Computed values

* α-Al2O3 (space group R-3c), vacancy of Al, charge +2, spin 3/2, about C1 symmetry, nucleus: O with 3 Al at 1.85 to 1.95 Å, 3.06 Å from the atom with the most spin: DD-PBE0 on HSE06 geometries (remark: a lower, rearranged state exists; the state is in doubt) isotropic ¹⁷O hyperfine coupling a -19.4 MHz, axial ¹⁷O hyperfine coupling b (A∥ = a + 2b) -41.1 MHz, quadrupole coupling eQVzz/h of ¹⁷O -12.6 MHz, net spin on the atom (in its Voronoi cell) 0.783 electrons
* o-HfO2 (space group Pca2_1), H interstitial complexed with a H interstitial, charge +1, spin 1/2, about C1 symmetry, nucleus: O with 4 Hf at 2.12 to 2.21 Å, 2.55 Å from the atom with the most spin: HSE06 (remark: this charge is never the stable one; the electron may be partly the host's own) isotropic ¹⁷O hyperfine coupling a -15.2 MHz, axial ¹⁷O hyperfine coupling b (A∥ = a + 2b) -4.14 MHz, quadrupole coupling eQVzz/h of ¹⁷O -1.38 MHz, field-gradient asymmetry η 0.66, net spin on the atom (in its Voronoi cell) 0.039 electrons, net s spin on the atom (in its PAW sphere) 0.002 electrons